First-principles data

amorphous In-Zn oxide (In:Zn = 1:2), O atom (neighbours In at 2.11 Å (which has 5 O), In at 2.14 Å (6 O), In at 2.14 Å (6 O), In at 2.27 Å (5 O)), defect-free, quenched sample 2, 1 eV broadening, energy scale calibrated to ZnO's measured peak
functional: r2SCAN with half a core hole
remark: not checked against measurements; a learned potential made the glass
peak cross-section of the O K-edge absorption (1st of 3 peaks): 1.19 Mb
peak cross-section of the O K-edge absorption (2nd of 3 peaks): 0.98 Mb
peak cross-section of the O K-edge absorption (3rd of 3 peaks): 0.49 Mb

low-density amorphous InGaZnO4 (5.53 g/cm³), O atom (neighbours Ga at 1.86 Å (which has 4 O), Zn at 1.88 Å (4 O), Zn at 1.98 Å (4 O)), undefected host, quenched structure no. 5, broadening width 1 eV, energies corrected to reproduce the experimental peak in ZnO
functional: r2SCAN with a full core hole
remark: not checked against measurements; a learned potential made the glass
peak cross-section of the O K-edge absorption (1st of 4 peaks): 1.01 Mb
peak cross-section of the O K-edge absorption (2nd of 4 peaks): 1.02 Mb
peak cross-section of the O K-edge absorption (3rd of 4 peaks): 0.63 Mb
peak cross-section of the O K-edge absorption (4th of 4 peaks): 0.46 Mb

In-Ga-O in the amorphous phase (In:Ga at. ratio 1:5), O atom (neighbours Ga at 1.81 Å (which has 4 O), Ga at 1.82 Å (4 O), In at 2.13 Å (6 O)), undefected host, quenched structure no. 4, broadening width 1 eV, energies corrected to reproduce the experimental peak in ZnO
functional: r2SCAN with half a core hole
remark: not checked against measurements; a learned potential made the glass
peak cross-section of the O K-edge absorption (1st of 2 peaks): 0.83 Mb
peak cross-section of the O K-edge absorption (2nd of 2 peaks): 1.33 Mb

amorphous InGaZnO_x (In/Ga/Zn molar ratio 1/4/1), O atom (of a hydroxyl; neighbours Ga at 1.87 Å (which has 4 O), Ga at 2.15 Å (5 O), In at 2.34 Å (6 O); H at 0.995 Å; 1.0 Å from the defect) at interstitial H (charge +1; as a hydroxyl; nearest metals Ga at 2.2 Å, Zn at 2.4 Å, Ga at 2.7 Å, In at 2.8 Å and In at 2.9 Å), broadening = 1 eV, energy calibrated to expt. ZnO peak
functional: r2SCAN with a full core hole
remark: not checked against measurements; a learned potential made the glass
peak cross-section of the O K-edge absorption (1st of 4 peaks): 1.20 Mb
peak cross-section of the O K-edge absorption (2nd of 4 peaks): 1.09 Mb
peak cross-section of the O K-edge absorption (3rd of 4 peaks): 0.91 Mb
peak cross-section of the O K-edge absorption (4th of 4 peaks): 0.49 Mb

Ga-Zn-O in the amorphous phase (Ga:Zn at. ratio 5:1), O atom (of a hydroxyl; neighbours Ga at 2.03 Å (which has 4 O), Ga at 2.10 Å (5 O), Zn at 2.36 Å (5 O); H at 0.981 Å; 0.98 Å from the defect) at interstitial H (charge +1; as a hydroxyl; nearest metals Ga at 2.4 Å, Ga at 2.4 Å, Ga at 2.5 Å, Ga at 2.9 Å and Zn at 3.1 Å), broadening = 1 eV, energy calibrated to expt. ZnO peak
functional: r2SCAN with a full core hole
remark: not checked against measurements; a learned potential made the glass
peak cross-section of the O K-edge absorption (1st of 3 peaks): 1.07 Mb
peak cross-section of the O K-edge absorption (2nd of 3 peaks): 1.06 Mb
peak cross-section of the O K-edge absorption (3rd of 3 peaks): 1.04 Mb

amorphous InGaZnO_x (In/Ga/Zn molar ratio 10/1/1), O atom (neighbours Zn at 1.86 Å (which has 4 O), In at 2.08 Å (6 O), In at 2.14 Å (4 O); 2.7 Å from the defect) at an O vacancy (charge 0; the missing O was bonded to 2 In, 1 Ga and 1 Zn; nearest metals In at 1.4 Å, Ga at 1.7 Å, In at 2.5 Å, Zn at 2.6 Å and In at 3.5 Å), broadening = 1 eV, energy calibrated to expt. ZnO peak
functional: r2SCAN with half a core hole
remark: not checked against measurements; a learned potential made the glass
peak cross-section of the O K-edge absorption (1st of 3 peaks): 0.97 Mb
peak cross-section of the O K-edge absorption (2nd of 3 peaks): 0.95 Mb
peak cross-section of the O K-edge absorption (3rd of 3 peaks): 0.77 Mb

Ga-Zn-O in the amorphous phase (Ga:Zn at. ratio 1:2), O atom (neighbours Zn at 1.82 Å (which has 3 O), Zn at 1.93 Å (4 O), Zn at 1.95 Å (5 O); 3.61 Å from the defect) at an O vacancy (charge +2; the missing O was bonded to 2 Ga and 2 Zn; nearest metals Zn at 2.1 Å, Ga at 2.5 Å, Ga at 2.6 Å, Ga at 2.6 Å and Zn at 2.7 Å), broadening = 1 eV, energy calibrated to expt. ZnO peak
functional: r2SCAN with a full core hole
remark: not checked against measurements; a learned potential made the glass
peak cross-section of the O K-edge absorption (1st of 3 peaks): 0.95 Mb
peak cross-section of the O K-edge absorption (2nd of 3 peaks): 0.75 Mb
peak cross-section of the O K-edge absorption (3rd of 3 peaks): 0.45 Mb

amorphous InGaZnO_x (In/Ga/Zn molar ratio 4/1/1), O atom (neighbours Zn at 1.98 Å (which has 5 O), In at 2.06 Å (5 O), In at 2.11 Å (5 O)), 1 eV broadening applied, energies calibrated with the experimental ZnO peak, for defect-free quenched realization 7 after reorganising to a lower-energy structure
functional: LAK with a full core hole on r2SCAN geometries
remark: not checked against measurements; a learned potential made the glass
peak cross-section of the O K-edge absorption (1st of 3 peaks): 0.97 Mb
peak cross-section of the O K-edge absorption (2nd of 3 peaks): 0.62 Mb
peak cross-section of the O K-edge absorption (3rd of 3 peaks): 0.45 Mb

In-Ga-O in the amorphous phase (In:Ga at. ratio 3:1), O atom (neighbours Ga at 1.93 Å (which has 4 O), In at 2.14 Å (4 O), Ga at 2.22 Å (5 O), In at 2.24 Å (5 O)), undefected host, quenched structure no. 7, broadening width 1 eV, energies corrected to reproduce the experimental peak in ZnO
functional: r2SCAN with a full core hole
remark: not checked against measurements; a learned potential made the glass
peak cross-section of the O K-edge absorption (1st of 3 peaks): 1.14 Mb
peak cross-section of the O K-edge absorption (2nd of 3 peaks): 0.89 Mb
peak cross-section of the O K-edge absorption (3rd of 3 peaks): 0.75 Mb

amorphous InGaZnO_x (In/Ga/Zn molar ratio 2/2/1), O atom (neighbours Zn at 1.90 Å (which has 3 O), In at 2.05 Å (5 O), Zn at 2.09 Å (4 O)), undefected host, quenched structure no. 7, broadening width 1 eV, energies corrected to reproduce the experimental peak in ZnO
functional: r2SCAN with half a core hole
remark: not checked against measurements; a learned potential made the glass
peak cross-section of the O K-edge absorption (1st of 4 peaks): 0.92 Mb
peak cross-section of the O K-edge absorption (2nd of 4 peaks): 0.77 Mb
peak cross-section of the O K-edge absorption (3rd of 4 peaks): 0.76 Mb
peak cross-section of the O K-edge absorption (4th of 4 peaks): 0.49 Mb

In-Zn-O in the amorphous phase (In:Zn at. ratio 5:1), O atom (neighbours Zn at 2.02 Å (which has 5 O), In at 2.14 Å (6 O), In at 2.24 Å (5 O), In at 2.29 Å (5 O)), undefected host, quenched structure no. 4, broadening width 1 eV, energies corrected to reproduce the experimental peak in ZnO
functional: LAK with a full core hole on r2SCAN geometries
remark: not checked against measurements; a learned potential made the glass
peak cross-section of the O K-edge absorption (1st of 3 peaks): 1.28 Mb
peak cross-section of the O K-edge absorption (2nd of 3 peaks): 0.61 Mb
peak cross-section of the O K-edge absorption (3rd of 3 peaks): 0.42 Mb

Ga-Zn-O in the amorphous phase (Ga:Zn at. ratio 1:5), O atom (neighbours Zn at 1.91 Å (which has 4 O), Zn at 1.93 Å (4 O), Zn at 1.95 Å (4 O)), undefected host, quenched structure no. 7, broadening width 1 eV, energies corrected to reproduce the experimental peak in ZnO
functional: LAK with a full core hole on r2SCAN geometries
remark: not checked against measurements; a learned potential made the glass
peak cross-section of the O K-edge absorption (1st of 5 peaks): 0.76 Mb
peak cross-section of the O K-edge absorption (2nd of 5 peaks): 0.72 Mb
peak cross-section of the O K-edge absorption (3rd of 5 peaks): 0.84 Mb
peak cross-section of the O K-edge absorption (4th of 5 peaks): 0.69 Mb
peak cross-section of the O K-edge absorption (5th of 5 peaks): 0.36 Mb